Calculated properties

Formula & Symmetry & Functional & Resistivity times mean free path along worst axis [×10⁻¹⁶ Ω m²] \\
\hline
CuAu2Zn & P4/mmm & DFT-r2SCAN & 8.21 \\